DFT results

| Crystal | Space group | System | Functional | Result |
|---|---|---|---|---|
| cubic calcium zirconium hexafluoride | - | - | PBEsol, with HSE06's band energies | acoustic phonons' share of the holes' resistance, to the nearest 5% 5 %; momentum relaxation time of holes 2 fs; hole mobility from full matrix elements, along the best axis 0.0 cm²/(V s); size of the Seebeck coefficient with 10¹⁸ holes per cm³, by that model 790 μV/K; holes' density-of-states mass on HSE06's bands 16.01 mₑ; weighted hole mobility, the mobility times the density-of-states mass to the power 3/2 31 cm²/(V s) |
| CaZn2F6 | P-31m | - | the Bethe-Salpeter equation (on r²SCAN's bands, from G0W0's gap) | calculated photon energy of the first bright exciton (counted from G0W0's gap) 7.96 eV |
| alpha-Ta5Si3 | I4/mcm | - | r²SCAN, from the Fermi surface | mean plasma frequency 2.50 eV |
| MgZnS₂ | P4̄m2 | - | Boltzmann equation in r²SCAN | share of the lattice thermal conductivity that is tunnelling between modes at 300 K by the Boltzmann equation in r2SCAN 0.51 %; ratio of the best direction's lattice thermal conductivity to the worst's at 300 K by the Boltzmann equation in r2SCAN 1.26; lattice thermal conductivity in its worst direction at 300 K by the Boltzmann equation in r2SCAN 15.10 W/(m K); mean width of the phonons, as a share of their frequency, at 300 K by the Boltzmann equation in r2SCAN 0.96 %; mean lattice thermal conductivity in r2SCAN at 300 K 17.67 W/(m K) |
| Mn₃Co₈Si₅ | Pm3̄m | - | Meep, on r²SCAN | wire-grid extinction ratio at 365 nm 40.0 dB; wire-grid transmittance at 365 nm 64 % |
| YTeBr | Pmmn | temperature: 300, mass of: Y, mass: 209.0 | Boltzmann equation in r²SCAN+rVV10, with Y's mass set to 209 | mean lattice thermal conductivity at 300 K by the Boltzmann equation in r2SCAN, with one element's mass changed 3.11 W/(m K); lattice thermal conductivity in its best direction at 300 K by the Boltzmann equation in r2SCAN, with one element's mass changed 4.80 W/(m K); lattice thermal conductivity in its worst direction at 300 K by the Boltzmann equation in r2SCAN, with one element's mass changed 0.86 W/(m K); ratio of the best direction's lattice thermal conductivity to the worst's at 300 K by the Boltzmann equation in r2SCAN, with one element's mass changed 5.59; mean lattice thermal conductivity with one isotope of each element at 300 K by the Boltzmann equation in r2SCAN, with one element's mass changed 3.12 W/(m K); mean width of the phonons, as a share of their frequency, at 300 K by the Boltzmann equation in r2SCAN, with one element's mass changed 1.80 % |
| ScNiAl₂ | Cmcm | - | phonons alone in r²SCAN, at 300 K | mean free path of electrons at 300 K in r2SCAN, with any correction for spin-orbit coupling 10.1 nm; phonon-limited resistivity at 300 K in r2SCAN, with any correction for spin-orbit coupling 17.08 μΩ cm |
| (2 0 1̄)-oriented Cu₂Ga₂Te₃S surface | C2 | - | r²SCAN+rVV10 | surface energy 0.57 J/m2 |